silver bismuth selenide in Fdd2, No. 43; r2SCAN+rVV10 shifted to the HSE06 gap; refractive index at long wavelengths: 4.60; electronic permittivity: 21.1; refractive index at 589 nm: 5.05; birefringence at long wavelengths: 0.650; birefringence at 589 nm: 0.350; onset of direct absorption at 1 per μm: 0.89 eV
Sc5As2Se in Pnma; r²SCAN; resistivity times mean free path along worst axis: 51.8 ×10⁻¹⁶ Ω m²
Ag1 Ba1 Sn1 Sr1 in F-43m, No. 216; r²SCAN; volume: 34.0 Å³/atom
F6 In1 Pt1 in P-1, No. 2; HSE06; calculated least direct gap: 2.81 eV
C14H18F4I2N2S2 in P-1, No. 2; r2SCAN+rVV10; mean Bader charge (C): 0.22 e; mean Bader charge (H): 0.08 e; mean Bader charge (N): -1.09 e; mean Bader charge (S): -0.04 e; mean Bader charge (I): 0.28 e; mean Bader charge (F): -0.69 e
Ca1 Cu1 Ga2 Zn1 in I-4m2, No. 119; r²SCAN; unscreened plasma energy of free electrons: 6.63 eV; least unscreened plasma energy over polarisations: 6.29 eV; lowest plasmon: 13.16 eV; plasmonic quality −ε1/ε2 at 633 nm: 0.54; sunlight absorbed by an opaque piece: 33 %; daylight through a 10 nm film: 36 %
ordered LaPd2In0.5Ga0.5 in P-3m1, No. 164; r²SCAN; states at the Fermi level per eV per atom of its element (Ga 4p): 0.62
Bi3 La1 Rh2 in Pmc21, No. 26; r²SCAN; states at Fermi level with spin-orbit coupling: 0.58 per eV per atom
Sr2YScSe4 in P2/m; r2SCAN+rVV10; electrons per atom (filled shells, Y 4d): 2.1; electrons per atom (filled shells, Sc 3d): 1.9; band centre from the Fermi level (filled shells, Sc 3d): -2.96 eV; electrons per atom (filled shells, Se 4p): 5.0; band centre from the Fermi level (filled shells, Se 4p): -4.67 eV
Mg2PdSn in P4/mmm; r²SCAN; interband ε2 (3 eV): 9.0; interband ε2 (5 eV): 4.2
Na4 P2 Se6 in C2/m, No. 12; r2SCAN+rVV10 shifted to the HSE06 gap; onset of direct absorption at 1 per μm: 3.28 eV; calculated onset above band gap: 0.53 eV; onset of direct absorption at 10 per μm: 3.82 eV; direct absorption at 589 nm: 0.00 per μm; efficiency of an ideal solar cell 0.5 μm thick by direct absorption: 2.0 %
Cu3Mn4ThO12 in Im-3; r2SCAN+U; nearest neighbours (Mn–O): 1.95 Å; nearest neighbours (Cu–O): 1.98 Å; nearest neighbours (Th–O): 2.55 Å
Ba3IrC4 in C2/m; r²SCAN; colour CIELAB (L*): 67; colour CIELAB (a*): -2; colour CIELAB (b*): 3; colour CIELAB (C*): 4
Ag2 Ba1 Br8 Th1 in P-1, No. 2; r2SCAN+rVV10; energy of formation: -1.52 eV/atom
TaSe2 in Fmm2; r2SCAN+rVV10 shifted to the HSE06 gap; refractive index at 589 nm (along a): 3.20; refractive index at 589 nm (along b): 2.65; refractive index at 589 nm (along c): 2.71
Al1 Ni4 Si1 in Pmc21, No. 26; r²SCAN; mean Bader charge (Ni): -0.63 e; mean Bader charge (Al): 2.03 e; mean Bader charge (Si): 0.50 e
F5 K1 Np1 in C2/c, No. 15; r2SCAN shifted to the HSE06 gap; refractive index at 589 nm (along c): 1.37; refractive index at 589 nm (along b): 1.42; refractive index at 589 nm (perpendicular to the bc plane): 1.42
Na2CaVO(PO4)2 in Pnma; r2SCAN+U; mean spins with what they induce (V): 1 μB
Ga1 Ir2 Sr2 Zn3 in Cm, No. 8; r²SCAN; mean Bader basin volume (Sr): 19.9 Å³; mean Bader basin volume (Ir): 26.9 Å³; mean Bader basin volume (Zn): 18.9 Å³; mean Bader basin volume (Ga): 19.8 Å³
Ag1 Mg2 Zr1 in P4/mmm, No. 123; r²SCAN; electrons per atom (filled shells, Zr 4d): 3.5; band centre from the Fermi level (filled shells, Zr 4d): -1.21 eV; electrons per atom (filled shells, Ag 4d): 9.9; band centre from the Fermi level (filled shells, Ag 4d): -5.29 eV
Au7 Ca3 Si4 in C2/m, No. 12; r²SCAN; resistivity times mean free path along worst axis: 40.4 ×10⁻¹⁶ Ω m²
Bi1 O6 Sb1 Zr1 in P-31c, No. 163; r²SCAN; r2SCAN gap without the coupling: 2.64 eV
La2CuGa in Pmmn; r²SCAN; elastic constant (C11): 69.3 GPa; elastic constant (C12): 30.4 GPa; elastic constant (C13): 35.2 GPa; elastic constant (C22): 62.4 GPa; elastic constant (C23): 28.1 GPa; elastic constant (C33): 67.4 GPa
Ba3 O1 Se2 in C2/c, No. 15; r2SCAN+rVV10; field gradient Vzz (O): -1.03 ×10²¹ V/m²; field gradient's asymmetry (O): 0.76; quadrupole coupling size (O): 0.637 MHz; highest NQR line (O): 0.175 MHz
Ba1 Ca1 Ge1 O4 in P21/m, No. 11; r²SCAN; electrons per atom (filled shells, O 2p): 5.2; band centre from the valence band top (filled shells, O 2p): -1.59 eV
Cl7 Fe1 Se1 in P1, No. 1; r2SCAN+U+rVV10; electron density of states mass: 9.0 m_e; effective density of conduction states at 300 K: 6.7e+20 per cm³; distance to the next conduction band of its spin: 0.01 eV; distance to the conduction bottom of the other spin: 0.02 eV; hole mass: 8.3 m_e; hole density of states mass: 7.2 m_e
NaYAt4 in P2/m; r2SCAN+rVV10; mean electron mass: 0.89 m_e
FrIF4 in I4/mcm; HSE06; calculated least direct gap: 4.67 eV; calculated band gap with spin-orbit coupling: 4.54 eV; calculated least direct gap with spin-orbit coupling: 4.64 eV
Ag2 Cr3 Nb1 S8 in P2/m, No. 10; r²SCAN; mean electron mass: 0.99 m_e
Ba1 Co1 La2 S5 in I4/mcm, No. 140; r²SCAN; elastic constant (C11): 103 GPa; elastic constant (C12): 44.7 GPa; elastic constant (C13): 39.9 GPa; elastic constant (C33): 110 GPa; elastic constant (C44): 36.6 GPa; elastic constant (C66): 39.3 GPa
Mo2 Pd1 Rh1 in P4/mmm, No. 123; r²SCAN; reflectance (450 nm): 66 %; reflectance (550 nm): 66 %; reflectance (633 nm): 67 %; reflectance (650 nm): 67 %
Pt4 Rh1 Ta1 in C2/m, No. 12; r²SCAN; states at the Fermi level: 0.78 per eV per atom